Calculations on platinum(II) sulfate [C2/c, #15] with HSE06 yield an energy of formation of -1.0 eV/atom. Calculations on BaPaO3 [Pm-3m, #221] with r²SCAN+rVV10 yield an energy of formation of -3.5 eV/atom.